First-principles data

## bare W(110), reaction Ru(tmm)(CO)3 → C7H5O3Ru* + H* (by C-H scission; Ru(tmm)(CO)3 = tricarbonyl(trimethylenemethane)ruthenium) at a full inhibitor layer of pyridine (bound by pyridine → C5H4N* + ½ H2; 4.7 per nm²), 1.48 nm² cell
r2SCAN+rVV10 results
remark: not checked against measurements; the inhibitors move aside, over an unknown barrier
reaction energy before product desorption, relative to the separated reactants: 1.12 eV